Computed values

| crystal | space group | case | theory | remark | result |
|---|---|---|---|---|---|
| La3Y4S8 | C2/m | (110) surface, ending in La2Y over 4 S | r²SCAN | - | work function φ 3.26 eV |
| ZnCd₂Se₂S | #36 | zinc monovacancy, in the growth that favours it most | r2SCAN+rVV10 with HSE06 band edges | further charges may be stable | defect formation energy at the valence band maximum (q = +4) 2.41 eV; defect formation energy at the valence band maximum (q = +3) 1.77 eV; defect formation energy at the valence band maximum (q = +2) 1.48 eV; defect formation energy at the valence band maximum (q = 0) 2.18 eV; defect formation energy at the valence band maximum (q = -1) 2.61 eV; defect formation energy at the valence band maximum (q = -2) 3.59 eV |
| Be₂C | #225 | lithium in an interstitial position, in the growth that favours it most | r2SCAN with HSE06 band edges | - | defect formation energy at the valence band maximum (q = +1) 1.72 eV; defect formation energy at the valence band maximum (q = 0) 3.61 eV |
| PtZnSr₃O₆(101̄1) surface | #167 | Sr termination above O, from the bulk band edges | r²SCAN | - | ionisation energy 3.89 eV |
| GaP₃O₉(010) surface | #14 | O termination above PO, from the bulk band edges | HSE06 | - | ionisation energy 10.69 eV |
| 2H-WSe2 | P63/mmc | Ni on W's site, in the growth that favours it most | r2SCAN+rVV10 with HSE06 band edges | further charges may be stable | defect formation energy at the valence band maximum (q = -4) 7.92 eV |
| PuYBr₅ | #11 | - | r2SCAN+rVV10 | - | calculated full band gap of the gapped spin channel 3.63 eV |
| cubic Y₂O₃ | - | fluorine at the oxygen position neighboring an yttrium monovacancy | r²SCAN | at or just beyond a band edge in HSE06 | charge-state transition level (-4/-2) referenced to the VBM 5.19 eV |
| Mn₂TaHf(101) surface | #123 | a half layer of Ta termination above Mn | r²SCAN | - | surface energy 2.23 J/m² |
| CrTlO₃(121) surface | #62 | O termination above 2 O, from the bulk band edges | r2SCAN+U | - | electron affinity (EA) 5.44 eV |
| DyAl3Cl12 | P3112 | (10-12) surface, ending in Cl over 2 Cl, from the bulk band edges | r2SCAN+rVV10 | 4f levels left out | ionisation energy 8.40 eV |
| beta-Li3TaO4 | C2/c | Mg on Li's site, site 8f at 0.04 0.1 0.13, in the growth that favours it most | r2SCAN with HSE06 band edges | further charges may be stable | defect formation energy at the valence band maximum (q = +1) -4.25 eV; defect formation energy at the valence band maximum (q = 0) 0.60 eV; defect formation energy at the valence band maximum (q = -1) 6.29 eV; defect formation energy at the valence band maximum (q = -2) 11.92 eV; defect formation energy at the valence band maximum (q = -3) 17.47 eV |